Simulation summary

Q: What does r2SCAN give for Zr3RhIr2Ga3 [P-62m]?
A: The field gradient Vzz (Zr) is 4.78 ×10²¹ V/m², the field gradient's asymmetry (Zr) is 0.27, the quadrupole coupling size (Zr) is 20.3 MHz, the highest NQR line (Zr) is 6.02 MHz, the field gradient Vzz (Rh) is 9.86 ×10²¹ V/m² and the field gradient's asymmetry (Rh) is 0.00.

Q: What does r2SCAN give for Au2 Rh1 Ti1 [P4/nmm]?
A: The bulk modulus is 176 GPa.

Task: estimate the r2SCAN result for Ca1 Ga2 Pd1 [Cmcm].
Answer: elastic constant (C11) 146 GPa, elastic constant (C12) 57.6 GPa, elastic constant (C13) 76.8 GPa, elastic constant (C22) 88.4 GPa, elastic constant (C23) 32.0 GPa and elastic constant (C33) 97.2 GPa

Q: What does r2SCAN give for BaCrS3 [Pnma]?
A: The volume is 22 Å³ per atom.